Calculated properties

monoclinic Y₂CuGe₂O₈ (space group Cm, no. 8); r²SCAN; VB1–VB2 splitting in the spin channel of the VBM: 0.00 eV
rhombohedral CsK₂PuCl₆ (space group R3, no. 146); r2SCAN+rVV10; VB1–VB2 splitting in the spin channel of the VBM: 0.22 eV; energy separation between the spin-up and spin-down valence-band maxima: 2.57 eV
orthorhombic Sm₃RuO₇ (space group Amm2, no. 38); r²SCAN; VB1–VB2 splitting in the spin channel of the VBM: 0.00 eV
triclinic C₁₂H₂₈Cl₂CuN₄O₁₀ (space group P1̄, no. 2); r2SCAN+rVV10; VB1–VB2 splitting in the spin channel of the VBM: 1.04 eV; energy separation between the spin-up and spin-down valence-band maxima: 0.91 eV